a-HfO2 slab with 6.7 surface OH per nm², reaction WF6 → WF5* + F*, supercell area 1.19 nm², p_gas = 10 Pa; transition-state theory on rev-vdW-DF2//r²SCAN+rVV10 (remark: this method missed its lab check on sticking probabilities; a higher saddle may lie on the way; includes a rearrangement of the surface; one patch of a glass that a learned potential made; other bonds change too); log10(k/s⁻¹) from the adsorbed state at 250 °C: 6.7
clean copper (111) surface, reaction [C5HF6O2]* + Ru(EtCp)2 → EtCp* + [C5HF6O2]Ru(EtCp)* (Ru(EtCp)2 = bis(ethylcyclopentadienyl)ruthenium) at a full inhibitor layer of hexafluoroacetylacetone (enol) (bound by Hhfac → C5HO2F6* + ½ H2; 2.7 per nm²), supercell area 1.48 nm², p_gas = 10 Pa; transition-state theory on rev-vdW-DF2//r²SCAN+rVV10 (remark: not checked against measurements; from a constrained structure, not a true saddle; with estimated vibrations); log10(k/s⁻¹) from the adsorbed state at 250 °C: -22.3
bare TiN(100), reaction MoCl5 → MoCl4* + Cl* at a full inhibitor layer of benzotriazole (bound by benzotriazole → C6H4N3* + ½ H2; 5.0 per nm²), less one molecule per cell,, 1.78 nm² cell, gas at 10 Pa; transition-state theory on optB88-vdW//r²SCAN+rVV10 (remark: not checked against measurements; from a constrained structure, not a true saddle; its electronic state is in doubt; the adsorbed precursor is ionized, so this holds only at about one per cell; the rate leaves out the wait in a deeper state, so may be far too fast; the top may be a constrained point on the way into the layer; with estimated vibrations); log10(k/s⁻¹) from the adsorbed state at 400 °C: 0.5
bare Mo(110), reaction MoOCl4 → MoCl4* + O* at a full inhibitor layer of butylphosphonic acid (bound by BuPO3H2 → PC4H10O3* + ½ H2; 5.9 per nm²), 1.54 nm² cell, gas at 10 Pa; transition-state theory on rev-vdW-DF2//r²SCAN+rVV10 (remark: not checked against measurements; each molecule is taken to wait as the bound ion; from a constrained structure, not a true saddle; its electronic state is in doubt; other bonds change too; the adsorbed precursor is ionized, so this holds only at about one per cell; the inhibitors move aside, over an unknown barrier; the top may be a constrained point on the way into the layer; with estimated vibrations); log10(k/s⁻¹) from the adsorbed state at 400 °C: -52.3
methyl-terminated amorphous SiO2 with residual OH (2.8 Si-CH3 and 1.4 OH per nm²), a model of SiOCH, reaction C-H* + RuO4 → C-(RuO4·H)* at a full inhibitor layer of butyl(dimethylamino)dimethylsilane (bound by SiMe2(nBu)(NMe2) + H* → SiC6H15* + C2H7N; 0.7 per nm²), supercell area 1.45 nm², p_gas = 10 Pa; transition-state theory on HSE06-D3(BJ)//r²SCAN+rVV10 (remark: not checked against measurements; one patch of a glass that a learned potential made; the slab may have a lower form; with estimated vibrations); log10(k/s⁻¹) from the adsorbed state at 250 °C: 0.4
(2×2)-O/Ru(0001) with 1/4 ML of O at hcp sites, reaction Ru(EtCp)2 → C14H17Ru* + H* (by C-H scission, with the H going to the surface's O; Ru(EtCp)2 = bis(ethylcyclopentadienyl)ruthenium), supercell area 1.01 nm², p_gas = 10 Pa; transition-state theory on optB88-vdW//r²SCAN+rVV10 (remark: r2SCAN+rVV10 missed its lab check on sticking probabilities; a higher saddle may lie on the way; crowded by its periodic images; the saddle covers only part of the step; with estimated vibrations); log10(k/s⁻¹) from the adsorbed state at 250 °C: 7.6
amorphous Si3N4 with 4.3 NH2 and 4.3 NH per 100 Å² of surface, reaction [C2F3O2]* + MoCl5 → Cl* + [C2F3O2]MoCl4 at a full inhibitor layer of CF3COOH (bound by CF3COOH + NH2* → C2O2F3* + NH3; 3.4 per nm²), supercell area 1.16 nm², p_gas = 10 Pa; transition-state theory on HSE06-D3(BJ)//r²SCAN+rVV10 (remark: not checked against measurements; its edge-sharing tetrahedra may be unusually reactive; one patch of a glass that a learned potential made; the slab has a lower form; with estimated vibrations); log10(k/s⁻¹) from the adsorbed state at 400 °C: -5.7
Ge(100)-(2×1) with H-Ge-Ge-H surface dimers (one H per dimer atom), reaction SnCl4 → SnCl3* + Cl*, supercell area 1.28 nm², p_gas = 10 Pa; transition-state theory on HSE06-D3(BJ)//r²SCAN+rVV10 (remark: r2SCAN+rVV10 missed its lab check on sticking probabilities; a lower path may exist; with estimated vibrations); log10(k/s⁻¹) from the adsorbed state at 250 °C: -2.9